Br-adsorbed Cu(111) (θ = 18.2 Br/nm², initially adsorbate-free surface), simulation cell with a 0.66 nm² cross-section parallel to the surface by r2SCAN+rVV10 (remark: a lower structure may exist; a rebuilt layer, which a real surface needn't reach) => final mean Bader charge on lifted surface Cu with 3 bonds to added Br 0.56 e, mean length after the modification step of the back bonds to copper that remain intact, at a lifted surface copper atom bonded to 3 of the added bromine atoms 2.837 angstrom
beta-Ga2O3 in C2/m, Ag on Ga's site, charge 0, spin 1, on the Ga site with 6 O at a mean 2.00 Å, about Cs symmetry, nucleus: O with 3 Ga at 1.86 to 2.05 Å and 1 Ag at 2.18 Å, 2.18 Å from the atom with the most spin, mean of 2 alike by r2SCAN on HSE06 geometries => ¹⁷O nuclear quadrupole coupling e²Qq/h -2.12 MHz, net unpaired spin inside the atomic Voronoi polyhedron 0.154 electrons
breakup of surface-bound Rh(PF3) into surface-bound Rh and PF3 fragments on (111)-oriented rhodium predosed with phosphorus to a surface density of 6.0 atoms/nm², 1.01 nm² of surface per periodic cell by harmonic transition-state theory on r2SCAN+rVV10//rev-vdW-DF2 (remark: the same calculation in rev-vdW-DF2 missed its lab check on clean surfaces' barriers; the surface itself rearranges; the barrier may be too high, as the path starts above the reactants' lowest state; the slab's lower magnetic state isn't used) => log₁₀(k_−1/s⁻¹), reverse step, per site with θ = 1 for each reacting adsorbate, T = 300 °C 5.0
β-Si3N4(0001) surface terminated with 6.0 NH2 and 6.0 NH per nm², band of the wag of NH2 bonded to Ru and Si (mixed with the twist of NH2 bonded to Ru and Si; one mode per cell) at the reacting site after the step Ru(chd)(CO)3 → Ru(chd)(CO)2* + CO (chd = 1,3-cyclohexadiene), cell covering 1.5 square nanometres by r2SCAN+rVV10 (remark: not checked against measurements; the product may have lower forms) => I_IR per cell (E ⊥ surface) 60 km/mol
single Co adatom on Cu-substituted Mo(110) (Cu in 1/4 of the top layer) by transition-state theory on PBEsol (remark: not checked against measurements; functionals disagree on its spin; the added element's arrangement is assumed; the prefactor is assumed, and may be tenfold off) => surface-diffusion hop rate per path, lowest-barrier direction, 25 °C 0.82 s⁻¹, surface-diffusion hop rate per path, lowest-barrier direction, 100 °C 400 s⁻¹, surface-diffusion hop rate per path, lowest-barrier direction, 250 °C 500000 s⁻¹, surface-diffusion hop rate per path, lowest-barrier direction, 400 °C 2.8e+07 s⁻¹
α-Al2O3 in R-3c, S on O's site, charge +1, spin 1/2, about C2 symmetry, nucleus: Al with 6 O at 1.84 to 2.06 Å, 4.74 Å from the atom with the most spin, mean of 2 alike by PBEsol on HSE06 geometries (remark: this charge is never the stable one) => ²⁷Al nuclear quadrupole coupling constant (NQCC) 3.38 MHz, net unpaired spin inside the atomic Voronoi polyhedron 0.005 electrons
hexagonal WC in No. 187, randomly distributed Ti_W substitutional defects, 11.8 defects per 100 lattice sites, i.e. 24% of the W sublattice by r2SCAN on PBEsol geometries => density of states at the Fermi level 0.47 states/(eV atom)
ZnO, Cu atom occupying a Zn lattice site neighboring a Zn vacancy defect (Cu_Zn–Vac_Zn), total magnetization (μB): 3 for q = 0, 2 for q = -1 by HSE06 (remark: a lower electronic state was found; the carrier changes its orbital on the way; from an extrapolated curve; such barriers missed their lab check, and real ones can be far lower) => E_b,n (classical, CC diagram, q = 0 before capture) 0.21 eV, classical hole-capture energy barrier from the crossing of the configuration-coordinate curves, initial charge -1 0.01 eV